| compound | case | functional | remark | result |
|---|---|---|---|---|
| Si(110)–SiO$_2$ interface | Si atom (bonded to 1 H at 1.52 Å, 1 O at 1.72 Å and 3 Si at 2.35 to 2.43 Å; bonded to the added H; 0.5 Å into the Si from the interface) at interstitial H (charge -1; 0.1 Å into the Si from the interface) in a stack | PBEsol ΔSCF on HSE06 geometries | atoms' shifts narrowly missed their lab check; one small model of the interface; the frozen core made Si's shifts 12% too large in test molecules | Si 2p BE shift (zero at the mean line inside defect-free Si) -0.12 eV; initial-state Si 2p CLS vs. the mean line of the defect-free Si interior -0.49 eV; ΔBE(Si 2p), final-state term, w.r.t. mean line inside defect-free Si 0.37 eV |
| Si | platinum at a substitutional site (PtSi), charge 0, atom: Si with 3 Si at 2.33 to 2.34 Å and 1 Pt at 2.35 Å, 2.3 Å from the defect | HSE06 ΔSCF on r2SCAN geometries | such values missed their lab check; the ground state's spin is unsure; one k-point can split like atoms by about 0.3 eV; the frozen core may make Si's shifts 10 to 20% too large | ΔE$_B$(Si 2p) relative to the perfect crystal -0.68 eV |
| nitrided SiO2 on 4H-SiC(11-20) | Si atom (bonded to 1 O at 1.65 Å, 1 N at 1.79 Å and 2 C at 1.80 to 1.92 Å; 1.8 Å from the defect's centre; 0.7 Å into the 4H-SiC from the interface) at a C dangling bond (backed by three Si) (charge -1; 0.7 Å into the 4H-SiC from the interface) in a stack | HSE06 ΔSCF | atoms' shifts narrowly missed their lab check; one small model of the interface; the frozen core made Si's shifts 12% too large in test molecules | Si 2p binding energy shift with respect to the same atom without the defect -1.10 eV |